First-principles data

Compound  Space group  Case  Theory  Remark  Result
Hf4Zr3Ti  Pmn21  Nb substituting for Zr (site 1 of 2), 1 in 12  r2SCAN+SOC  doubtful: it includes the strain energy of another functional's geometry  ΔE_sub 0.5 eV
theta-NTa  P6̄m2  Nb_Ta center, 12.5% Nb  r²SCAN  -  D(E) averaged from about 0.4 eV below to about 0.4 eV above EF 0.045 states/eV per atom
chalcopyrite CuBSe2  I-42d  Te substituting for Cu, 1 in 10  r²SCAN  -  ΔE_sub 3.9 eV
Ti2SiMoC4  P3m1  N substituting for C (next to 1 Si and 3 Ti), 1 in 16  r²SCAN  -  D(E) averaged from about 0.4 eV below to about 0.4 eV above EF 0.336 states/eV per atom
Au₄Nb  -  thin (0001)-oriented layer, about 12 Å thick ({111} on the underlying cubic axes)  PBEsol+DMFT  -  largest persistent d-electron local moment in the paramagnet 0.143 Bohr magnetons; instantaneous d-shell moment (maximum over sites) 1.750 Bohr magnetons; quasiparticle mass renormalization 1.073
C₃Hf₂Nb  P3̄m1  -  PBEsol  -  elastic constant C33 517.7 GPa; elastic constant C44 222.6 GPa; VRH Poisson's ratio 0.199; longitudinal acoustic velocity (polycrystalline average) 6.929 km/s; aggregate shear-wave velocity VS 4.249 km/s; elastic Debye temperature θD 613.6 K
La₃NTe₃  C2/m  P_Te center (next to 5 La and 1 Te), 5.56% P  HSE06  -  lattice constant a 8.704 Å; unit-cell parameter b 13.11 Å; c-axis length 7.880 Å; avg. dopant–NN distance (6 neighbors) 3.096 Å; atomic volume change ΔΩ/Ω0 -1.190 %
V2Te3  R-3c  neutral Te-on-V antisite, 30-atom cell  HISS  -  total spin magnetic moment of the cell 1.168 Bohr magnetons; largest atomic spin magnetic moment 2.487 Bohr magnetons
IrPtSi₂Zr₂  Pmn2₁  -  MS0  doubtful: it includes the strain energy of another functional's geometry  formation energy from the elements -1.1 eV atom⁻¹
AgCl₆InK  C2  (1 0 0) slab, 10.4 Å film  HSE06  doubtful: it includes the strain energy of another functional's geometry  specific surface energy 0.1 J/m2
MgNiSc  P4/mmm  -  PET-OMat-S (machine-learned potential)  -  volume 18 Å³/atom
CsCo2S2  I4/mmm  (100) surface, 3.7 Å film  vdW-DF-cx+SOC  doubtful: it includes the strain energy of another functional's geometry  specific surface energy 0.8 J/m2
Mo₃Se₆TaTe₂  P1  neutral V_Mo center (site 3 of 3), 24-atom cell  HSE12s  -  D(E) averaged from about 0.4 eV below to about 0.4 eV above EF 0.321 states/eV per atom
CaMgY₂  P4/mmm  -  MACE-MPA-0 (machine-learned potential)  -  volume 32 Å³/atom
Se₂Te  -  S_Se center in a sheet, 1 in 24  HSE06  -  E_vac − E_VBM 5.7 eV
Ra₂Sn  Fm3̄m  (3 1 1) slab, 10.2 Å film  PBEsol  -  D(E) averaged from about 0.2 eV below to about 0.2 eV above EF 0.939 states/eV per atom